{"compound": "amorphous Al2O3/amorphous In3GaZn2O8 heterostructure", "system": "O atom (bonded to 2 Zn at 1.92 to 2.20 Å and 2 In at 2.19 Å; 2.5 Å from the defect's centre; 3.2 Å into the amorphous In3GaZn2O8 from the interface) at an O vacancy (charge +2; 5.2 Å into the amorphous In3GaZn2O8 from the interface) in a stack", "method": "HSE06", "remark": "one small model of the interface; includes a wider rearrangement of the stack", "net charge on O from ground-state IAO population analysis [e]": -1.05}